Computed values

An O atom (bonded to 2 In and 2 Zn; 2.78 Å from the defect) at an O vacancy holding one H (charge -1; as H on metal; the missing O was bonded to 1 In, 1 Ga and 2 Zn; nearest metals Zn at 2.0 Å, In at 2.1 Å, Zn at 2.3 Å, Ga at 2.4 Å and Zn at 2.9 Å) in amorphous In-Ga-Zn oxide (In:Ga:Zn = 5:1:6) was studied in r2SCAN meta-GGA (remark: not checked against measurements; a learned potential made the glass; it may ionize in a larger cell; metals trap two of the electrons, and in HSE06 such forms are almost never as stable as charge +1; without the cell's charged background, about 0.2 eV higher per unit of positive charge; with the core hole its sign may differ), where its initial-state O 1s core-level binding energy shift relative to the O average in the defect-free film equals -0.45 eV and its initial-state O 1s core-level binding energy shift relative to the same atom in the defect-free structure equals -0.11 eV.